First-principles data

According to r2SCAN with HSE06 band edges, TiSi2/Si (001), with O segregated at the interface (remark: this method failed its lab check) has a φ_Bn of 0.43 eV and a φ_Bp of 0.69 eV.

At the r2SCAN with hybrid band edges level, a-Ta0.9Sn0.1O2.45 on top of GaN (remark: a learned potential made the glass; this method failed a lab check: barrier for electrons) shows a conduction band offset of Ta0.9Sn0.1O2.45 with respect to GaN of 1.244 eV.

According to r2SCAN with HSE06 band edges, La4Rh3 on SiGe(001) (remark: this method failed its lab check) has a φ_Bn of 0.33 eV and a φ_Bp of 0.71 eV.

According to r2SCAN with HSE06 band edges, ScAl3/c-BN (001) (remark: this method failed its lab check) has a φ_Bn of 2.90 eV and a φ_Bp of 2.88 eV.